DFT results

formula  case  theory  remark  shortest edge of the pseudocubic cell [Å]  middle edge of the pseudocubic cell [Å]  longest edge of the pseudocubic cell [Å]
Hf0.5Zr0.5O2 with the monoclinic P21/c structure and dual cation substitution by Ga (6.25%) and Ta (6.25%)  stress-free, Hf14Zr14Ga2Ta2O64 SQS supercell, one configuration  LDA  not checked against measurements  5.046  5.122  5.229